DFT results

At the HSE level, near-interfacial V_O in an amorphous HfO₂/InGaZn₄O₇ bilayer, both layers amorphous (site in the amorphous HfO₂ film, 1.8 Å off interface 1, CN = 3 (Hf)) (remark: one site in one model; shallow levels aren't counted; the defect moves or rebonds away from this site; a lower structure may be missing) shows a Fermi-level-independent charge state in the band gap of amorphous InGaZn₄O₇ of 2 e.
According to TASK, Zn_Al point defect close to the interface of amorphous Al₂O₃ on amorphous InGaZn₄O₇ (site in the amorphous InGaZn₄O₇ film, 0.4 Å off interface 1, CN = 5 (O)) (remark: one site in one model; shallow levels aren't counted) has a Fermi-level-independent charge state in the band gap of amorphous InGaZn₄O₇ of -1 e.